DFT results

| Compound | Space group | System | Theory | Atomic volume [Å³ per atom] |
|---|---|---|---|---|
| RuIn3 | P42/mnm | +1.6% uniaxial strain along [110] | MACE-MPA-0 (machine-learned potential) | 22.9 |